Simulation summary

Formula	Symmetry	Functional	Remark	Formation energy referenced to the Cmc21 phases of Ga$_2$Te$_5$ and Al$_2$Te$_5$ [meV per atom]
AlGaTe5	Cmc21	HSE06	doubtful: it includes the strain energy of another functional's geometry	0.320